Computed values

Formula  Symmetry  Case  Theory  Remark  Result
amorphous InGaZnO4  -  Ga atom (bonded to 4 O; 3.82 Å from the defect) at an O vacancy (charge +2; the missing O was bonded to 3 In and 1 Zn; nearest metals Zn at 1.7 Å, In at 2.2 Å, In at 2.3 Å, Ga at 3.1 Å and Ga at 3.3 Å)  r2SCAN  such values missed their lab check; a learned potential made the glass; includes a lasting rearrangement of the glass  quadrupole coupling C_Q of ⁷¹Ga 10.0 MHz; field-gradient asymmetry η 0.26
Al(100) slab, initially bare, with F surface coverage of 6.3 atoms per square nanometre  -  reaction F(g) → F(surface), cell area 1.27 nm²  r2SCAN+rVV10  this method missed its lab check; a rebuilt layer, which a real surface needn't reach  mean reaction energy (from zero up to this coverage) -5.63 eV
alpha-Al2O3  R-3c  Ir on Al's site, net spin 1 μB at charge -3 and 0 μB at charge -4  HSE06  one charge is never the lowest (negative U); an unsure charge correction; such energies were too low in their lab check  vertical photoionization energy (electron release from charge -4) 3.62 eV; vertical emission energy if radiative (hole capture at charge -4) 4.50 eV
clean Mo(110)  -  intact adsorbed ZnEt2, at a coverage of 0.89/nm²  r2SCAN on r2SCAN+rVV10 geometries  at best metastable, as a reacted form is lower  work function with the adsorbate 4.13 eV
O interstitial in amorphous Ga-Zn-O (Ga:Zn = 1:5)  -  peroxide dumbbell when relaxed at charge 0, O–Zn bonds of 1.90/1.97 Å at one end and 2.07/2.08 Å at the other, ε_F at CBM, vs. ½O2  HSE06  a learned potential made the glass; not checked against measurements, and a related check on crystals missed; one site in one model  formation energy (charge 0) 0.83 eV; formation energy (charge -2) -1.40 eV
zinc-blende AlP  F-43m  S on P's site, charge +1, no free-carrier scattering, 1e20 defects/cm³, 300 K, relaxation-time approximation  r2SCAN + T-matrix and Boltzmann transport  this method missed its lab check on dopants that give free carriers; the defect's scattering is probably a little low  phonon frequency (below which 50% of the heat is carried) 3.2 THz; phonon mean free path (below which 50% of the heat is carried) 190 nm
reaction of Al(N(CH3)2)3* with TaCl5* to form Al(N(CH3)2)3Cl* and TaCl4* on Al-terminated Al3Ta(110)  -  -  rev-vdW-DF2  -  Ta-Cl distance in the transition state (breaking bond) 3.08 Å; Al-Cl distance in the transition state (forming bond) 2.70 Å; magnitude of the transition state's imaginary frequency (rigid slab) 126 cm-1; net Bader charge on the adsorbate in the transition state -2.49 e; zero-point correction to the forward barrier 0.01 eV
TaN  P-6m2  W diffusion by exchange with a vacancy, substitutional on the Ta site, paired with V_Ta  r2SCAN  this method missed its lab check  activation energy of diffusion at a fixed vacancy concentration 3.58 eV